We ran the study of doping limits (r2SCAN+rVV10, against HSE06's band edges) on rhombohedral arsenic telluride and found that its E_C − E_F at the n-type doping limit is 0.282 eV and its E_pin(p-type) − E_VBM is -0.14 eV. When zinc cyanamide (I-42d) is calculated with the study of doping limits (r2SCAN, against HSE06's band edges), the E_C − E_F at the n-type doping limit is 0.795 eV and the E_pin(p-type) − E_VBM is 1.35 eV.